{"formula": "Si", "case": "substitutional Ta dopant (Ta_{Si}), defect conc. 1E20/cm3, q = -1, 2 unpaired e⁻, excl. free-carrier scattering", "xc": "HSE06 (partly with r2SCAN force constants) + T-matrix and Boltzmann transport", "remark": "the same calculation in r2SCAN missed its lab check on dopants that give free carriers; leaves out scattering by the defect's spin or reorientation; from a small supercell, whose images affect the defect strongly", "phonon thermal conductivity at room temperature with the defect's mass mismatch but unchanged force constants [W/m·K]": 63.7, "κ_lat at room temperature with the defect modeled as a pure force-constant perturbation [W/m·K]": 96.5}